Relaxed structures from a DFT study of the gas-phase protolysis Hf(CH3O)(OH)3 + H2O → Hf(OH)4 + CH3OH

They can include metastable forms and fragments. Learned potentials proposed many of the starting structures.

A free molecule (4 H, 1 Hf and 4 O atoms, singlet), relaxed in ωB97X-D3(BJ):
9
pbc="F F F"
Hf 0 0.007 0.001
O -0.257 1.128 -1.554
H -0.526 1.638 -2.312
O 1.753 -0.805 -0.072
H 2.605 -1.186 -0.262
O -0.145 1.081 1.602
H -0.099 1.591 2.405
O -1.351 -1.376 0.025
H -1.98 -2.077 0.168

The reactants' complex (1 C, 8 H, 1 Hf and 5 O atoms, singlet), relaxed in ωB97X-D3(BJ):
15
pbc="F F F"
Hf -0.752 0.331 0.139
C 2.123 -0.814 0.76
H 2.211 -1.871 1.072
H 3.034 -0.552 0.191
H 2.098 -0.188 1.67
O 0.978 -0.625 -0.032
O -0.986 1.781 -1.227
H -1.044 2.727 -1.079
O -2.317 -0.775 0.538
H -2.884 -1.434 0.139
O -0.469 1.333 1.774
H -0.592 1.662 2.661
O -0.772 -0.701 -2.038
H 0.151 -1.004 -2.022
H -0.78 0.13 -2.543
